Computed values

With rev-vdW-DF2, we obtain for adsorbed NO on the (321) surface of molybdenum (lateral cell area: 1.11 nm²) (remark: lies above a mixture of thinner and denser layers in rev-vdW-DF2) an E_ads per adsorbate at 6.3 nm⁻² (average, negative = bound) of -3.56 eV and an E_ads per adsorbate at 12.6 nm⁻² (average, negative = bound) of -3.13 eV.

Calculations on cyclohexa-1,3-diene on the Ru(0001) surface (1.02 nm² cell, chd: 1,3-cyclohexadiene) with RPBE//rev-vdW-DF2 (remark: not checked against measurements; a forced packing, past saturation) yield an E_ads per adsorbate at 3.9 nm⁻² (average, negative = bound) of 0.54 eV and an E_ads per adsorbate at 4.9 nm⁻² (average, negative = bound) of 1.55 eV.

Calculations on PF3/t-MoSi2(112), Si-terminated surface (lateral cell area: 1.24 nm²) with optB88-vdW//rev-vdW-DF2 (remark: not checked against measurements; the surface itself rearranges) yield an E_ads per adsorbate at 4.8 nm⁻² (average, negative = bound) of -0.41 eV.